Calculated properties

compound; space group; theory; excess enthalpy over a mechanical mixture of P42/nmc HfO2 and P42/nmc ZrO2 [meV/atom]
ordered Hf0.25Zr0.75O2; #121; DFT-PBEsol; 0.654
Hf3ZrO8; I-42m; DFT-PBEsol; 0.667